Calculated properties

Task: estimate the r2SCAN+rVV10 result for C8H12O4 in P-1, #2.
Answer: electron occupation of the 2p subshell per carbon atom 2.7, occupied C 2p band centre relative to the VBM -4.48 eV, electron occupation of the 1s subshell per hydrogen atom 0.6, occupied H 1s band centre relative to the VBM -4.78 eV, electron occupation of the 2p subshell per oxygen atom 4.6 and occupied O 2p band centre relative to the VBM -3.59 eV